Computed values

an isolated pair of neutral Ti and Hf atoms (lowest electronic state found, relative to the separate atoms) was studied in scalar-relativistic LDA (remark: not checked against measurements; lacks spin-orbit coupling, which matters here), where its two-body interaction energy at 1 Å separation equals 123.9 eV, its two-body interaction energy at 1.1 Å separation equals 75.48 eV, its two-body interaction energy at 1.2 Å separation equals 45.60 eV, its two-body interaction energy at 1.3 Å separation equals 26.24 eV, its two-body interaction energy at 1.4 Å separation equals 14.02 eV and its two-body interaction energy at 1.5 Å separation equals 6.428 eV.
The etch step (*O)2SiF2 + NH3(g) → (*O)SiF2(NH2) + *OH (NH3 breaking the Si-O back bond; once the site has reacted with 1 HF) on α-cristobalite SiO2(101) surface with 4.9 single silanols/nm² (1.63 nm² supercell) was studied in transition-state theory on HSE06-D3(BJ)//r2SCAN+rVV10 (remark: r2SCAN+rVV10 missed its lab check on barriers), where its log10(r/s⁻¹) for barrier crossing per vacant site from the gas at 1 Torr and 250 °C equals -5.6, its log10(r/s⁻¹) for barrier crossing per vacant site from the gas at 1 Torr and 600 °C equals -2.5, its log₁₀ of the surface reaction rate constant k (s⁻¹) from the adsorbed state at 25 °C equals -11.4, its log₁₀ of the surface reaction rate constant k (s⁻¹) from the adsorbed state at 250 °C equals -1.4 and its log₁₀ of the surface reaction rate constant k (s⁻¹) from the adsorbed state at 600 °C equals 3.9.